First-principles data

Formula  Space group  Case  Method  Remark  Result
additional C atom in a-Ru70Ta30  -  in one cell, at the most stable site, with nearby atoms Ru 2.05, Ru 2.11, Ru 2.13, Ru 2.16, Ta 2.35, Ru 2.36, Ta 2.49 Å away  r2SCAN  a learned potential made the glass  vibrational frequency of C in the fixed host (lowest of three modes) 349 cm⁻¹; vibrational frequency of C in the fixed host (middle of three modes) 463 cm⁻¹; vibrational frequency of C in the fixed host (highest of three modes) 552 cm⁻¹
C-substituted BP (F-43m, 1.56% C occupancy on the B site, 6.7×10²⁰ cm⁻³)  -  neutral dopants in a periodic supercell, undoped r2SCAN lattice parameters, without SOC  TASK on r2SCAN geometries  the same calculation in HSE06 missed its lab check  optical effective mass (undoped host with as many electrons in rigid bands) 0.352 m_e; unscreened plasma energy (undoped host with as many electrons in rigid bands) 1.62 eV
HfZrO4  Pc  La on Zr's site next to a vacancy of O, polar orthorhombic phase, Hf and Zr in alternate (001) planes, charge -1, on the O site with 2 Zr at 2.04 to 2.16 Å and 1 Hf at 2.13 Å  r2SCAN  such values missed their lab check  initial-state O 1s binding-energy shift from the perfect crystal (one atom 3.7 Å from the defect's centre) -0.10 eV
(100) TiO2/SiO2 SL (anatase)  -  2 and 2 cation planes in turn, stress-free, space group P2/m, the ideal anatase cell's axes, single domain at 0 K and fixed strain  PBEsol  the same calculation in r2SCAN+rVV10 missed its lab check  mean static permittivity 16.6; static permittivity normal to the layers 12.2; static permittivity along a 12.1; static permittivity along b 23.6; static permittivity along c 14.2